DFT results

Within PBEsol, a neutral Si-on-Ge antisite (site 2 of 5) in SiGe5N8 [Pm] (28-atom cell, from the pure elements) is found to have a formation energy of -2.39 eV.
Within EV93, a neutral P vacancy (5-fold site) in Ca2Ni4ZnP3 [P-4m2] (30-atom cell) is found to have a N(E) within ~0.4 eV of EF of 0.500 states/eV per atom.
CaPdAuGa2 [#129] was studied in PET-OMat-S (machine-learned potential), where its formation energy from the elements equals -0.66 eV atom⁻¹.
Within PET-OMat-S (machine-learned potential), Ru3Pt5 [P4/mmm] is found to have an elastic stiffness constant C44 of 122.1 GPa, a ν (Hill average) of 0.307, a longitudinal wave velocity of the polycrystalline aggregate of 4.752 km s⁻¹, a vt (polycrystal) of 2.508 km s⁻¹ and a Debye temperature from elastic constants of 339.1 K.
Within r²SCAN, a MnAg3Se4(1 0 0) slab [#121] (14.6 Å film) is found to have a magnetic moment of 0.27 μB per atom.
Within r²SCAN, Ag2BiSbSe4 [Imma] (remark: doubtful) is found to have an average electron effective mass of 0.20 m_0.
Within r²SCAN+SOC, Ti4Zr2C5 [#166] is found to have a N(E) within ~0.4 eV of EF of 0.468 states/eV per atom.
A Mg atom occupying a Ga lattice site (Mg_Ga) (next to 4 As) in GaAlAsSb [#160] (1 in 8) was studied in r²SCAN, where its substitutional energy equals -0.20 eV.
Ti3Pt4Si4 [#71] was studied in LAK (remark: doubtful: it includes the strain energy of another functional's geometry), where its formation energy from the elements equals -0.84 eV atom⁻¹.
RbKZnGe [Amm2] was studied in r²SCAN+rVV10, where its calculated max. energy gap near EF equals 0.551 eV and its calculated E_LUMO − E_HOMO equals 0.551 eV.
Within PBEsol, a ScZrZn2(0 1 0) slab [#63] (14.0 Å film) is found to have a surface energy γ of 1.64 J m⁻².
AgZnGa [#156] was studied in r²SCAN+D3(BJ)-ATM, where its N(E) within ~0.2 eV of EF equals 0.299 states/eV per atom and its mean Fermi velocity ⟨vF⟩ equals 10.71 10⁵ m/s.
Within SOGGA11, BaMnNiP2 [#119] is found to have a N(E) within ~0.4 eV of EF of 0.691 states/eV per atom.
Within PBEsol, a B atom occupying a N lattice site (B_N) in TaMoN [#129] (1 in 8) (remark: doubtful) is found to have a substitutional energy of 1.85 eV.
Within SCAN, gamma′-TiCo3 (remark: doubtful) is found to have a magnetic moment of 0.72 μB per atom.
Within WC, Hf2VS6 [R-3] is found to have a N(E) within ~0.2 eV of EF of 0.511 states/eV per atom, a near-EF spin polarization of 95.93 % and a highest spin moment of any atom of 1.175 Bohr magnetons.
The (010) surface of In2AlF6 [C2/m] (7.2 Å film) was studied in LDA (remark: doubtful: it includes the strain energy of another functional's geometry), where its surface energy γ equals 0.35 J m⁻².
Within r²SCAN+SOC, La3In2Ga [#164] (remark: doubtful: it includes the strain energy of another functional's geometry) is found to have a formation energy from the elements of -0.63 eV atom⁻¹.
TiRu4Si2Ge [#47] was studied in MACE-MPA-0 (machine-learned potential), where its formation energy from the elements equals -0.63 eV atom⁻¹.
A neutral Zn vacancy (V_Zn) in La2RuZn3 [#166] (24-atom cell) was studied in r²SCAN, where its average nearest-neighbor outward relaxation at the defect site equals 0.109 Å and its largest displacement magnitude among host-lattice atoms equals 0.259 Å.
Within PBEsol, the (11-20) surface of FeNi6 [R-3] (9.8 Å film) is found to have a N(E) within ~0.2 eV of EF of 1.320 states/eV per atom, a near-EF spin polarization of -73.17 % and a highest spin moment of any atom of 2.860 Bohr magnetons.
A N atom occupying a S lattice site (N_S) (next to 1 Hg and 3 Zn) in HgZnSSe [#8] (1 in 9) was studied in r²SCAN, where its unit cell dimension a equals 6.910 Å, its b-axis length equals 3.991 Å, its cell length c equals 20.58 Å, its mean dopant-site bond length (CN = 4) equals 2.042 Å and its relative change in mean atomic volume equals -3.094 %.
a Ta5Mo4Ni(1 1 0) slab [#123] (9.0 Å film) was studied in HSE12s, where its electron work function equals 4.73 eV.
A Ba atom occupying a Sr lattice site (Ba_Sr) in SrPd3Au2 [#191] (1 in 6) was studied in r²SCAN, where its N(E) within ~0.4 eV of EF equals 0.536 states/eV per atom.
Within HISS+SOC, a slab model of the (100) surface of Fr4OCl2 (about 14 Å thick (on the ordered crystal's own axes), with Rb for the outermost Fr) is found to have a valence band maximum below the vacuum level of 3.12 eV.
a Ni6In2C(1 1 1) slab [#225] (13.0 Å film) was studied in r²SCAN, where its avg. NN distance rNN equals 2.057 Å, its slab thickness d between the centres of the outermost atoms equals 11.54 Å and its minimum interatomic distance equals 1.851 Å.
Ti2V2Cr [#69] was studied in r²SCAN, where its cell volume per atom equals 14.4 Å³/atom.
The (100) surface of VCr8 [I4/mmm] (17.0 Å film) was studied in MACE-MPA-0 (machine-learned potential), where its surface energy γ equals 3.63 J m⁻².
Cd4Se3S [#215] was studied in Stillinger-Weber (force field), where its cell volume per atom equals 27.0 Å³/atom.
TiZrCN [P4mm] was studied in optPBE-vdW, where its N(E) within ~0.4 eV of EF equals 0.277 states/eV per atom.
Within r²SCAN+SOC, a TiPdZnAl(1 1 0) slab [#216] (10.9 Å film) is found to have a surface energy γ of 1.41 J m⁻².
Within r²SCAN+rVV10, Ni substituting for Co (next to 6 Co) in TiTa3Co7Cu [P3m1] (1 in 21) (remark: doubtful) is found to have a N(E) within ~0.4 eV of EF of 1.024 states/eV per atom, a near-EF spin polarization of -6.07 %, a total magnetization of the cell of 30.66 Bohr magnetons and a highest spin moment of any atom of 1.640 Bohr magnetons.